a freestanding ZrO₂ membrane with (101) faces and 6 cation layers, derived from the tetragonal P42/nmc polymorph (indexed on a 3.6 × 3.6 × 5.2 Å cell, with 2 H2O taken up on each face, doped with 2 Gd for Zr and 1 O vacancy per 45 Å² cell, dopants in the outermost cation layer) was studied in one-shot HSE06 on r2SCAN+rVV10 orbitals and geometries (remark: the same calculation in r2SCAN+rVV10 missed its lab check), where its ΔE_seg with respect to the film centre (negative favours segregation) equals -0.569 eV per Gd.